Ga2MnNi3 (P-3m1, no. 164) by vdW-DF2 → net magnetization 0.62 Bohr magnetons per atom